Computed values

crystal; symmetry; method; distance to the next valence band [eV]
sodium copper phosphide Na₃Cu₃P₂; No. 166; r²SCAN; 0.00